Mn2WSi [Ama2] by hybrid DFT (HSE06) (remark: doubtful: a missing or small moment may come from starting with too little spin, or none) -> energy of mixing from Mn3Si and W3Si in the Pm-3n structure 775.2 meV/atom